Crystal, System, Theory, ¹⁷O C_Q [MHz], Site spin magnetisation (Voronoi-cell integration) [electrons]
ZnO, "(Cu_{Zn} + In_{Zn}) complex, charge +1, spin 1/2, about C1 symmetry, nucleus: O with 2 Zn at 1.99 Å, 1 In at 2.03 Å and 1 Cu at 2.14 Å, 2.14 Å from the atom with the most spin", DD-PBE0 on HSE06 geometries, -2.18, 0.003